Computed values

r2SCAN meta-GGA predicts that an interstitial oxygen atom (O_i) in zinc-blende GaAs (net charge 0 e) has a Bader charge of As (one atom 5.0 Å from the defect's centre) of -0.67 e and a Bader charge of Ga (one atom 5.0 Å from the defect's centre) of 0.66 e.